Simulation summary

crystal & symmetry & system & method & remark & result & experiment \\
\hline
monoclinic Sn₃Si₂Ge₁₁ & Pm & - & hybrid DFT (HSE06) & doubtful: the step to a band edge, which was taken from another method's bands, may not hold here & calculated E_gap 0.00 eV & - \\
monoclinic ZrHfN₂S & Cm & - & DFT-PBEsol & - & E_form -1.76 eV/atom & - \\
rhombohedral SnSiC₂ & R3m & - & DFT-PBEsol & - & calculated E_gap 0.87 eV & - \\
rhombohedral YNaS₂(11-20) slab & R-3m & 8.0 Å thick film & PET-OMat-S (machine-learned potential) & - & surface energy 0.76 J m-2 & - \\
hexagonal CdAg₃(0001) slab & P6₃/mmc & 4.8 Å thick film & DFT-PBEsol & doubtful & density of states within about 0.2 eV of the Fermi energy 0.417 states/eV per atom & - \\
orthorhombic AlIn₂P₂Sb(100) slab & Imm2 & 10.5 Å thick film & DFT (r2SCAN) & - & conduction band minimum below the vacuum level 4.11 eV & - \\
tetragonal ZrHfSi₂O₈ & I-4m2 & neutral Oᵢ, simulation box of 36 atoms & DFT-PBE & - & largest atomic shift in the host crystal 0.746 angstrom & - \\
tetragonal ZnTh₂ & I4/mcm & - & r²SCAN+D3(BJ)-ATM & - & density of states within about 0.4 eV of the Fermi energy 1.006 states/eV per atom & - \\
B2 CoFe & Pm-3m & (110) surface, 10.0 Å film & DFT-PBE & - & mean NN distance 2.424 angstrom; film thickness measured between the outermost atomic centers 8.072 angstrom; closest atom–atom distance 2.364 angstrom & - \\
hexagonal ReHfS₂Se₂ & P-6m2 & neutral S_Se, supercell size: 24 atoms, reference: pure elements & PBE+D3(BJ) & - & defect formation energy -0.67 eV & - \\
paraguanajuatite (Bi₂Se₃) & - & nanosheet, 2-layer slab & hybrid DFT (HSE06) & - & ionization potential (IP) 5.88 eV & - \\
bcc In(001) slab & - & 9.3 Å thick film & LDA+SOC & - & workfunction 4.14 eV & In (I4/mmm): work function 4.09 eV (polycrystal, photoelectric effect) \\
monoclinic BiSb₃Se₂Te₄ & Cm & nanosheet, 1 monolayer & HSE06@PBE & - & conduction band minimum below the vacuum level 4.05 eV & - \\
rhombohedral TiHfCO & R3m & neutral V_Hf, supercell size: 28 atoms, reference: pure elements & rSCAN & doubtful: it includes the strain energy of another functional's geometry & defect formation energy 2.51 eV & - \\
rhombohedral Al₂YLaO₆ & R32 & Ba_Y, site fraction 1/4 & DFT-PBE & doubtful & energy of substitution 4.32 eV & - \\
tetragonal AgNaSe & P4/nmm & neutral Ag_Na, simulation box of 24 atoms & DFT (LDA) & - & average outward movement of the atoms coordinating the defect site -0.036 angstrom; largest atomic shift in the host crystal 0.150 angstrom & - \\